First-principles data

Crystal	System	Theory	Ionization energy [eV]
zirconium diselenide	nanosheet, in the unit cell of SnSe$_{2}$	GGA-PBE	5.92